Simulation summary

| compound | space group | case | theory | remark | result |
|---|---|---|---|---|---|
| CuZn2GaS4 | I-42m | +2% uniaxial strain along [001], other dimensions held | PBEsol | - | electron effective mass m* 0.15 m₀ |
| Mg2TiGeO6 | R3 | -1.6% biaxial strain in the (0001) plane | rigid-ion Morse (force field) | - | strain energy Es 7.322 meV atom⁻¹; direction-averaged in-plane stress σip (positive for tension) -7.314 GPa |
| sodium tungsten nitride (Na3WN3) | Cc | +1.5% biaxial strain in the (010) plane | PBE | - | calculated minimum vertical band gap 1.743 eV |
| ordered Al0.5In1.5O3 | R3 | - | SevenNet-0 (machine-learned potential) | without LO-TO splitting | highest phonon wavenumber at q = 0 (without LO–TO splitting) 597 cm⁻¹ |
| SnBiSbTe4 | - | isolated sheet, -1.5% biaxial strain in its plane | PBEsol | - | strain energy Es 3.347 meV atom⁻¹; average in-plane stress (tensile positive) -1.577 N/m |
| Fe2OSe | P4/mmm | - | PBEsol | not the ground state | N(E) within ~0.2 eV of EF 1.152 states/eV per atom; Fermi velocity averaged over the Fermi surface 2.604 10⁵ m/s; spin polarization near EF -52.31 %; highest spin moment of any atom 2.763 μB |
| NaYBi6 intermetallic | P4/mmm | -3% biaxial strain in the (001) plane | PBEsol | - | N(E) within ~0.2 eV of EF 0.493 states/eV per atom; direction-averaged in-plane stress σip (positive for tension) -1.901 GPa |
| barium osmium gallium oxide (Ba2OsGaO6) | Fm-3m | - | r2SCAN | not the ground state | a 8.002 angstrom; mass per unit volume 8.176 g cm⁻³; average nearest-neighbor distance 2.157 angstrom |
| barium magnesium titanium oxide (BaMgTi2O6) | Pmm2 | - | PBE | - | mass per unit volume 4.149 g cm⁻³; average nearest-neighbor distance 1.964 angstrom; a 3.860 angstrom; b 7.682 angstrom; lattice parameter c 4.769 angstrom; mean distance between the magnesium site and the 4 closest atoms 2.004 angstrom |
| AuIn2Sn2 intermetallic | C2/c | +3.6% uniaxial strain along [001], other dimensions held | PBE | - | average nearest-neighbor distance 2.922 angstrom; min. Sn–1NN distance 2.891 angstrom; maximum first-shell Sn–neighbour separation r_max 3.157 angstrom |
| potassium bismuth titanium oxide (KBiTi2O6) | Fm-3m | at 8 GPa | PBE+SOC | doubtful | electron effective mass m* 0.33 m₀ |
| SnAsSe3 | - | isolated sheet | HSE03 | doubtful: the k-points may have missed a band edge, or a crossing of bands | calculated bandgap 1.0 eV |
| lithium vanadium osmium oxide (Li2VOsO6) | R3 | on the lattice of Li2NbOsO6 | PBE | - | average nearest-neighbor distance 1.941 angstrom; mean distance between the vanadium site and the 6 closest atoms 1.937 angstrom |
| ordered AlSb0.75As0.25 | P-43m | - | r2SCAN | - | heat of formation -0.3 eV/atom |
| Cr3GaO | Pm-3m | at 15 GPa | vdW-DF-cx | - | atomic volume 10 Å³/atom |
| CuAu-ordered Ga2AsP | P-4m2 | - | PBEsol | - | atomic volume 22 Å³/atom |
| Au3AsS3 | R3c | - | PBEsol | - | electron effective mass m* 0.30 m₀ |
| LiInBiCl | P-6m2 | - | PBE | - | atomic volume 34 Å³/atom |
| ordered Sn0.5Ge0.5S | R-3m | - | MACE-MPA-0 (machine-learned potential) | - | atomic volume 23 Å³/atom |
| ordered Ta0.5Nb0.5N | Imm2 | - | r2SCAN | - | calculated bandgap 0.0 eV |
| lanthanum lutetium oxide (La3LuO6) | Cm | - | PBE | doubtful | directionally averaged hole effective mass (harmonic mean) 2.671 m₀ |
| ordered Zr0.25Ti0.75O2 | C222 | +1% uniaxial strain along [010] | PBEsol+U | doubtful | directionally averaged hole effective mass (harmonic mean) 2.795 m₀ |
| ScAlN2 | Pna21 | - | optB86b-vdW | - | calculated minimum vertical band gap 3.080 eV |
| In5Ga2SbAs6 | R3m | - | PET-OMAD-S (machine-learned potential) | - | Voigt–Reuss–Hill shear modulus 24.77 GPa; polycrystalline Young's modulus (Hill) 64.16 GPa; c11 87.31 GPa; c12 34.37 GPa; c13 31.36 GPa; c33 101.1 GPa |